* rhombohedral KNbO3 (space group R3m), Cd substituting for K, 1 in 7: PBEsol substitution energy 3.25 eV
* Al3Ni2Co (space group #164), Sn_Al center (next to 2 Co and 6 Ni), 1-in-18 replacement: PBE (remark: doubtful: it includes the strain energy of another functional's geometry) substitution energy 1.85 eV
* 2H-tungsten(IV) sulfide (space group #194), Nb_W center, 1-in-8 replacement: LDA (remark: doubtful: it includes the strain energy of another functional's geometry) substitution energy -0.65 eV
* Na4SeSO8 (space group #22), F_O center (4-fold site), 1-in-16 replacement: r2SCAN substitution energy -0.35 eV
* Hg3S2Te (space group C2), Se substituting for S, 1 in 8: PET-OMAD-S+D3(BJ) (machine-learned potential) substitution energy 0.19 eV
* HgMgS2 (space group #115), Zn_Hg center, 1-in-8 replacement: r2SCAN+SOC (remark: doubtful: it includes the strain energy of another functional's geometry) substitution energy -1.44 eV
* zirconium titanate (space group #119), In_Ti center, 1-in-5 replacement: PET-OMat-S+D3(BJ) (machine-learned potential) substitution energy 5.84 eV
* SnSi3Ge4 (space group #215), Sb_Sn center, 1-in-4 replacement: r2SCAN substitution energy 0.69 eV
* Ti4InAlC2 (space group P-6m2), N substituting for C, 1 in 8: PET-MAD-S 1.6 (machine-learned potential) substitution energy -1.98 eV
* PtIrSi2 (space group #11), Sb_Si center (6-fold site), 1-in-16 replacement: PBEsol substitution energy 1.72 eV
* SiGe (space group #156), Bi_Ge center (site 5 of 6), 1-in-18 replacement: PET-OMat-S (machine-learned potential) substitution energy 1.38 eV
* beta-trisilicon tetranitride, Sb_Si center, 1-in-12 replacement: MS2 (remark: doubtful: it includes the strain energy of another functional's geometry) substitution energy 6.75 eV